Simulation summary

- ScZrAuIn (P4mm), 197Au Mössbauer spectrum: r²SCAN nuclear quadrupole splitting of Au -1.90 mm/s, gold electric field gradient (V_zz) -17.9 ×10²¹ V/m², η_Q(Au) 0.00
- Ti4AuInN2 (P-6m2), 197Au Mössbauer spectrum: r²SCAN nuclear quadrupole splitting of Au -4.04 mm/s, gold electric field gradient (V_zz) -38.1 ×10²¹ V/m², η_Q(Au) 0.00
- NiRuIr (Imm2), 193Ir Mössbauer spectrum: r²SCAN nuclear quadrupole splitting of Ir -1.03 mm/s, iridium electric field gradient (V_zz) -6.67 ×10²¹ V/m², η_Q(Ir) 0.03
- FeNiIrZn (I-4m2), 193Ir Mössbauer spectrum: r²SCAN nuclear quadrupole splitting of Ir 1.22 mm/s, iridium electric field gradient (V_zz) 7.88 ×10²¹ V/m², η_Q(Ir) 0.00
- LaAu3Te3 (R-3), 197Au Mössbauer spectrum: r2SCAN+rVV10 nuclear quadrupole splitting of Au 2.22 mm/s, gold electric field gradient (V_zz) 19.5 ×10²¹ V/m², η_Q(Au) 0.66
- La3Au2Si3 (Cmcm), 197Au Mössbauer spectrum: r²SCAN nuclear quadrupole splitting of Au 3.99 mm/s, gold electric field gradient (V_zz) 37.5 ×10²¹ V/m², η_Q(Au) 0.16
- Mg2PdAu4 (I4/mmm), 197Au Mössbauer spectrum: r²SCAN nuclear quadrupole splitting of Au 2.88 mm/s, gold electric field gradient (V_zz) 24.1 ×10²¹ V/m², η_Q(Au) 0.89
- Mg3Ir2In2 (R-3m), 193Ir Mössbauer spectrum: r²SCAN nuclear quadrupole splitting of Ir 1.24 mm/s, iridium electric field gradient (V_zz) 8.01 ×10²¹ V/m², η_Q(Ir) 0.00